Simulation summary

When a free-standing (112) film of 8 cation layers cut from tetragonal (P42/nmc) ZrO2 (indexed on a 3.6 × 3.6 × 5.2 Å cell, at +1.5% biaxial strain, bare) is calculated with r²SCAN+rVV10 (remark: not checked against measurements; it may have no barrier to the lower form; only metastable), the effective coordination number in cation layer 1 from the surface, averaged over both faces is 4.7, the effective coordination number in cation layer 2 from the surface, averaged over both faces is 5.8, the effective coordination number in cation layer 3 from the surface, averaged over both faces is 6.7 and the effective coordination number in cation layer 4 from the surface, averaged over both faces is 6.4.